Calculated properties

r2SCAN predicts that MoMn2FeAs2 in P-4m2 has a magnetization M of 0.00 μ_B/atom.

r2SCAN gives sodium silicide (NaSi) in P-43n, cubic a magnetization M of 0.00 μ_B/atom.

r2SCAN predicts that CeCoLi in Pnma, orthorhombic has a magnetization M of 0.00 μ_B/atom.

r2SCANh predicts that CsLu3O5 in C2/m, monoclinic has a magnetization M of 0.00 μ_B/atom.

r2SCAN+rVV10 gives O8PSr3Ta in R3m, rhombohedral a magnetization M of 0.00 μ_B/atom.

r2SCAN gives BaGeZn in I4_1md, tetragonal a magnetization M of 0.00 μ_B/atom.

r2SCAN+rVV10 predicts that CoSnY in P-62m, hexagonal has a magnetization M of 0.00 μ_B/atom.

PBE predicts that Sc2TiPdPt4 in P4/mmm has a magnetization M of 0.00 μ_B/atom.

PBE predicts that Li2ZnSn in F-43m has a magnetization M of 0.00 μ_B/atom.

PBE predicts that AsLiNa5 in P4/nmm, tetragonal has a magnetization M of 0.00 μ_B/atom.

r2SCAN gives Be9Ni8Y2 in R-3m, rhombohedral a magnetization M of 0.00 μ_B/atom.

r2SCAN+rVV10 gives RbNi3AlO8 in Cm a magnetization M of 0.00 μ_B/atom.